First-principles data

| crystal | space group | theory | average interband ε₂ between 800 and 2500 nm |
|---|---|---|---|
| Ca2 Ge3 Pt1 | Fmmm, No. 69 | r2SCAN meta-GGA | 20 |
| Ga3 Ni2 | P3̄m1, No. 164 | r2SCAN meta-GGA | 15 |
| TaNb2In | Cmmm | r2SCAN meta-GGA | 34 |
| Ga5 Ir6 Sc1 | Cmmm, No. 65 | r2SCAN meta-GGA | 25 |
| Co2 Ni1 Pa1 | P4/mmm, No. 123 | r2SCAN meta-GGA | 17 |
| Al1 N2 Ti4 | Cmcm, No. 63 | r2SCAN meta-GGA | 34 |
| Sn1 Th1 Zr2 | Cmcm, No. 63 | r2SCAN meta-GGA | 34 |
| Mn5C2 | C2/c | r2SCAN meta-GGA | 39 |
| Sc8 Se1 | P6̄2m, No. 189 | r2SCAN meta-GGA | 20 |
| Ti3Si | P63/mmc | r2SCAN meta-GGA | 45 |
| Ga3 Hf2 Ni1 | Cm, No. 8 | r2SCAN meta-GGA | 34 |
| Ba1 Ca1 In2 Sn2 | P3̄m1, No. 164 | r2SCAN meta-GGA | 12 |
| Ti2TaBi | P4/mmm | r2SCAN meta-GGA | 32 |
| Mn3GaC2 | P63/mmc | r2SCAN meta-GGA | 28 |
| B2 Ga1 Rh2 | I4/mmm, No. 139 | r2SCAN meta-GGA | 23 |
| B4 Ir1 La2 Rh4 | Fmmm, No. 69 | r2SCAN meta-GGA | 27 |
| Ir1 Nb1 Ni1 Rh1 | Pmmm, No. 47 | r2SCAN meta-GGA | 34 |
| ScIrGaAl4 | P4/mmm | r2SCAN meta-GGA | 23 |
| Cu1 Ru1 Sn4 | I4/mcm, No. 140 | r2SCAN meta-GGA | 23 |
| Ag1 Pd4 Sc1 | C2/m, No. 12 | r2SCAN meta-GGA | 28 |
| Au1 Si1 | C2/m, No. 12 | r2SCAN meta-GGA | 14 |
| In1 Sc4 | I4/mmm, No. 139 | r2SCAN meta-GGA | 33 |
| Fe1 Mn3 V4 | Pmmm, No. 47 | r2SCAN meta-GGA | 26 |
| Al4 Rh3 Ru1 | Pmmm, No. 47 | r2SCAN meta-GGA | 19 |